Compound, System, Method, Remark, Shortest bond length Si-O [Å], Longest bond length Si-O [Å], Bond length Si-F (to the adsorbate) [Å]
amorphous SiO2 with 4.1 Si-CH3 per nm², "surface Si atom (bonded to 3 O, and to F of the adsorbate; 1.5 Å below the adsorbate-free surface's top heavy atom) beside reacted atomic F (bonded to the surface, from which CH3 came loose), coverage 0.69 per nm²", r2SCAN+rVV10, "one small patch, and a learned potential made the glass; other products may be lower", 1.60, 1.65, 1.58